Computed values

We ran r2SCAN on W vacancy in amorphous W39Si23N38 (averaged over the different sites) (remark: not checked against measurements; a learned potential made the glass; sites were chosen for an easy hop of the host's atom) and found that its energy barrier for a neighboring W atom to hop into the vacancy is 1.47 eV.